Simulation summary

Compound & Symmetry & Theory & Result \\
\hline
Ti$_{3}$Co$_{2}$Zn$_{3}$ & P-62m, No. 189 & DFT (r2SCAN) & per-atom electron population of the occupied Ti(3d) states 3.1; occupied Ti 3d band center relative to the Fermi level -1.96 eV; per-atom electron population of the occupied Co(3d) states 7.9; occupied Co 3d band center relative to the Fermi level -2.21 eV; per-atom electron population of the occupied Zn(3d) states 9.9; occupied Zn 3d band center relative to the Fermi level -7.36 eV \\
Ca$_{4}$LaIn$_{5}$ & P4/mmm, No. 123 & DFT (r2SCAN) & per-atom electron population of the occupied La(5d) states 2.2; occupied La 5d band center relative to the Fermi level -1.76 eV; per-atom electron population of the occupied La(4f) states 0.1; occupied La 4f band center relative to the Fermi level -0.96 eV; per-atom electron population of the occupied In(5s) states 1.5; occupied In 5s band center relative to the Fermi level -5.31 eV \\
orthorhombic Al$_{2}$W$_{3}$O$_{12}$ & - & DFT (r2SCAN) & per-atom electron population of the occupied Al(3p) states 0.6; centre of gravity of the occupied Al 3p states with respect to the top of the valence band -4.46 eV; per-atom electron population of the occupied W(5d) states 3.2; centre of gravity of the occupied W 5d states with respect to the top of the valence band -3.77 eV; per-atom electron population of the occupied O(2p) states 4.9; centre of gravity of the occupied O 2p states with respect to the top of the valence band -2.28 eV \\
KInZrCl6 & P-31c & r2SCAN+rVV10 & per-atom electron population of the occupied Cl(3p) states 5.5; centre of gravity of the occupied Cl 3p states with respect to the top of the valence band -2.76 eV \\
Co$_{4}$ZnGe$_{2}$ & R-3m, No. 166 & DFT (r2SCAN) & per-atom electron population of the occupied Co(3d) states 8.0; occupied Co 3d band center relative to the Fermi level -1.62 eV; per-atom electron population of the occupied Zn(3d) states 9.9; occupied Zn 3d band center relative to the Fermi level -7.69 eV; per-atom electron population of the occupied Ge(4s) states 1.4; occupied Ge 4s band center relative to the Fermi level -9.72 eV \\
CaRhIr$_{2}$Ga$_{4}$ & R-3m, No. 166 & DFT (r2SCAN) & per-atom electron population of the occupied Ga(4p) states 2.2; occupied Ga 4p band center relative to the Fermi level -4.04 eV \\
Na$_{2}$Tl$_{3}$AgBr$_{6}$ & C2/m, No. 12 & r2SCAN+rVV10 & per-atom electron population of the occupied Tl(6s) states 1.9; centre of gravity of the occupied Tl 6s states with respect to the top of the valence band -4.03 eV; per-atom electron population of the occupied Tl(6p) states 0.8; per-atom electron population of the occupied Ag(4d) states 9.9; centre of gravity of the occupied Ag 4d states with respect to the top of the valence band -2.12 eV; per-atom electron population of the occupied Br(4p) states 5.5 \\
Mn2(SO4)3 & R-3 & r2SCAN+U & per-atom electron population of the occupied Mn(3d) states 5.0; centre of gravity of the occupied Mn 3d states with respect to the top of the valence band -3.28 eV; per-atom electron population of the occupied S(3p) states 1.2; centre of gravity of the occupied S 3p states with respect to the top of the valence band -7.09 eV; per-atom electron population of the occupied O(2p) states 4.9; centre of gravity of the occupied O 2p states with respect to the top of the valence band -3.91 eV \\
zircon-type YAsO4 & I41/amd & DFT (r2SCAN) & per-atom electron population of the occupied Y(4d) states 1.1; centre of gravity of the occupied Y 4d states with respect to the top of the valence band -2.69 eV; per-atom electron population of the occupied As(4s) states 0.5; centre of gravity of the occupied As 4s states with respect to the top of the valence band -7.86 eV; per-atom electron population of the occupied As(4p) states 1.2; centre of gravity of the occupied As 4p states with respect to the top of the valence band -4.37 eV \\
Cs$_{3}$As$_{2}$Br$_{9}$ & P-3m1, No. 164 & r2SCAN+rVV10 & per-atom electron population of the occupied Cs(5p) states 6.0; centre of gravity of the occupied Cs 5p states with respect to the top of the valence band -7.06 eV; per-atom electron population of the occupied As(4s) states 1.9; centre of gravity of the occupied As 4s states with respect to the top of the valence band -9.74 eV; per-atom electron population of the occupied As(4p) states 2.4; per-atom electron population of the occupied Br(4p) states 5.4 \\
Pd12Cu6Au & R-3 & DFT (r2SCAN) & per-atom electron population of the occupied Pd(4d) states 9.4; occupied Pd 4d band center relative to the Fermi level -2.51 eV; per-atom electron population of the occupied Cu(3d) states 9.8; occupied Cu 3d band center relative to the Fermi level -2.01 eV; per-atom electron population of the occupied Au(5d) states 9.7; occupied Au 5d band center relative to the Fermi level -4.31 eV \\
Cs$_{2}$NaYbI$_{6}$ & Fm-3m, No. 225 & r2SCAN+rVV10 & per-atom electron population of the occupied Cs(5p) states 6.0; occupied Cs 5p band center relative to the Fermi level -7.49 eV; per-atom electron population of the occupied Yb(5d) states 2.1; per-atom electron population of the occupied Yb(4f) states 13.3; occupied Yb 4f band center relative to the Fermi level -1.53 eV; per-atom electron population of the occupied I(5p) states 5.5 \\
SrYbI$_{4}$ & P2/m, No. 10 & r2SCAN+rVV10 & per-atom electron population of the occupied Yb(5d) states 1.5; per-atom electron population of the occupied Yb(4f) states 14; centre of gravity of the occupied Yb 4f states with respect to the top of the valence band -0.06 eV; per-atom electron population of the occupied I(5p) states 5.5; centre of gravity of the occupied I 5p states with respect to the top of the valence band -4.30 eV \\
Sc$_{5}$GaSb$_{3}$ & Pnma, No. 62 & DFT (r2SCAN) & per-atom electron population of the occupied Sb(5s) states 1.6; occupied Sb 5s band center relative to the Fermi level -10.01 eV; per-atom electron population of the occupied Sb(5p) states 4.0; occupied Sb 5p band center relative to the Fermi level -3.19 eV \\
Nb$_{3}$NiC & Cmcm, No. 63 & DFT (r2SCAN) & per-atom electron population of the occupied Nb(4d) states 4.1; occupied Nb 4d band center relative to the Fermi level -2.70 eV; per-atom electron population of the occupied Ni(3d) states 8.7; occupied Ni 3d band center relative to the Fermi level -2.51 eV; per-atom electron population of the occupied C(2p) states 3.2; occupied C 2p band center relative to the Fermi level -4.29 eV \\
K$_{2}$Ga$_{2}$Se$_{3}$ & C2/m, No. 12 & r2SCAN+rVV10 & per-atom electron population of the occupied K(3p) states 6.0; centre of gravity of the occupied K 3p states with respect to the top of the valence band -13.86 eV; per-atom electron population of the occupied Ga(4s) states 1.1; centre of gravity of the occupied Ga 4s states with respect to the top of the valence band -6.45 eV; per-atom electron population of the occupied Ga(4p) states 1.8; per-atom electron population of the occupied Se(4p) states 4.8 \\
Mn$_{4}$FeNi$_{15}$ & P4/mmm, No. 123 & DFT (r2SCAN) & per-atom electron population of the occupied Mn(3d) states 5.7; occupied Mn 3d band center relative to the Fermi level -2.53 eV; per-atom electron population of the occupied Fe(3d) states 6.6; occupied Fe 3d band center relative to the Fermi level -3.63 eV; per-atom electron population of the occupied Ni(3d) states 8.8; occupied Ni 3d band center relative to the Fermi level -2.18 eV \\
La$_{3}$Pd$_{2}$Zn$_{2}$Si$_{4}$ & Immm, No. 71 & DFT (r2SCAN) & per-atom electron population of the occupied Zn(3d) states 9.9; occupied Zn 3d band center relative to the Fermi level -7.74 eV; per-atom electron population of the occupied Si(3p) states 3.2; occupied Si 3p band center relative to the Fermi level -2.71 eV \\
Y$_{2}$Pd$_{3}$GaSn$_{4}$ & P-4m2, No. 115 & DFT (r2SCAN) & per-atom electron population of the occupied Ga(4p) states 2.2; occupied Ga 4p band center relative to the Fermi level -4.06 eV; per-atom electron population of the occupied Sn(5s) states 1.3; occupied Sn 5s band center relative to the Fermi level -8.11 eV; per-atom electron population of the occupied Sn(5p) states 2.8; occupied Sn 5p band center relative to the Fermi level -3.42 eV \\
Y2TiTaSi2 & P-4m2 & DFT (r2SCAN) & per-atom electron population of the occupied Si(3p) states 3.2; occupied Si 3p band center relative to the Fermi level -2.45 eV \\
Rb$_{2}$MgPu$_{3}$O$_{12}$ & P-1, No. 2 & r2SCAN+U & per-atom electron population of the occupied Rb(4p) states 6.0; centre of gravity of the occupied Rb 4p states with respect to the top of the valence band -9.80 eV; per-atom electron population of the occupied Pu(6d) states 1.6; centre of gravity of the occupied Pu 6d states with respect to the top of the valence band -3.75 eV; per-atom electron population of the occupied Pu(5f) states 4.8; centre of gravity of the occupied Pu 5f states with respect to the top of the valence band -2.21 eV \\
Cs$_{2}$SnGeBr$_{6}$ & Fm-3m, No. 225 & r2SCAN+rVV10 & per-atom electron population of the occupied Cs(5p) states 6.0; centre of gravity of the occupied Cs 5p states with respect to the top of the valence band -9.28 eV; per-atom electron population of the occupied Sn(5s) states 1.9; centre of gravity of the occupied Sn 5s states with respect to the top of the valence band -6.51 eV; per-atom electron population of the occupied Sn(5p) states 1.6; per-atom electron population of the occupied Ge(4s) states 1.9 \\
NbBeSi & Pnma, No. 62 & DFT (r2SCAN) & per-atom electron population of the occupied Nb(4d) states 4.4; occupied Nb 4d band center relative to the Fermi level -3.03 eV; per-atom electron population of the occupied Si(3p) states 2.6; occupied Si 3p band center relative to the Fermi level -4.69 eV \\
CoPd4Pt4 & I4/mmm & DFT (r2SCAN) & per-atom electron population of the occupied Co(3d) states 7.5; occupied Co 3d band center relative to the Fermi level -2.78 eV; per-atom electron population of the occupied Pd(4d) states 9.2; occupied Pd 4d band center relative to the Fermi level -2.85 eV; per-atom electron population of the occupied Pt(5d) states 9.0; occupied Pt 5d band center relative to the Fermi level -3.24 eV \\